compound  case  functional  remark  result
Ta at the Σ5 (310)[001] symmetric tilt grain boundary in fcc Cu  substituting for Cu, 1.24 solute atoms per nm²  LAK + Landauer transport  the same calculation in r2SCAN missed its lab check on pure metals' clean boundaries; may not be converged  segregation-induced change in GB specific resistance 0.198 fΩ m²; specific resistance 0.355 fΩ m²; average electron reflection coefficient 28.8 %; Landauer–Büttiker conductance per unit area 0.8122 ×10¹⁵ S/m²
N at the 70° (10 -6 -4 1)/(8 -6 -2 -9) asymmetric GB in hcp Ru  lowest arrangement found, 7.94 solute atoms per nm²  PBEsol + Landauer transport  the same calculation in r2SCAN missed its lab check on pure metals' clean boundaries; the solute changed the boundary's structure; a lower structure may exist  segregation-induced change in GB specific resistance 0.101 fΩ m²; specific resistance 0.863 fΩ m²; 1 − T̄ for electrons incident from the (10 -6 -4 1) grain (T̄ = mean transmission probability) 54.8 %; 1 − T̄ for electrons incident from the (8 -6 -2 -9) grain (T̄ = mean transmission probability) 60.3 %; Landauer–Büttiker conductance per unit area 0.6666 ×10¹⁵ S/m²
interstitial C at an asymmetric Σ33 GB in bcc Mo, 33.6° (-2 -13 5)/(-3 -3 2)  site ranked 56 of 76 from the most stable by a learned potential, 0.72 solute atoms per nm²  PBEsol + Landauer transport  the same calculation in r2SCAN missed its lab check on pure metals' clean boundaries  segregation-induced change in GB specific resistance 0.031 fΩ m²; specific resistance 0.844 fΩ m²; 1 − T̄ for electrons incident from the (-2 -13 5) grain (T̄ = mean transmission probability) 51.8 %; 1 − T̄ for electrons incident from the (-3 -3 2) grain (T̄ = mean transmission probability) 51.0 %; Landauer–Büttiker conductance per unit area 0.6093 ×10¹⁵ S/m²
S at the Σ9 (221)[1-10] symmetric tilt grain boundary in fcc Ir  substituting for Ir, 1.13 solute atoms per nm²  PBEsol + Landauer transport  the same calculation in r2SCAN missed its lab check on pure metals' clean boundaries; may not be converged  segregation-induced change in GB specific resistance 0.049 fΩ m²; specific resistance 0.659 fΩ m²; average electron reflection coefficient 56.6 %; Landauer–Büttiker conductance per unit area 0.8582 ×10¹⁵ S/m²
Ni-site Ta in the Σ5 (310)/[001] symmetric tilt GB of NiAl with the CsCl structure  1.29 solute atoms per nm²  r2SCAN + Landauer transport  this method missed its lab check on pure metals' clean boundaries; may not be converged  segregation-induced change in GB specific resistance 0.401 fΩ m²; specific resistance 0.976 fΩ m²; average electron reflection coefficient 49.4 %; Landauer–Büttiker conductance per unit area 0.5063 ×10¹⁵ S/m²
Cl substituting for Ru at the Σ3 (112)[1-10] symmetric tilt grain boundary in CsCl-type RuAl  4.59 solute atoms per nm²  r2SCAN + Landauer transport  this method missed its lab check on pure metals' clean boundaries; may not be converged  segregation-induced change in GB specific resistance 2.44 fΩ m²; specific resistance 3.10 fΩ m²; average electron reflection coefficient 80.9 %; Landauer–Büttiker conductance per unit area 0.2612 ×10¹⁵ S/m²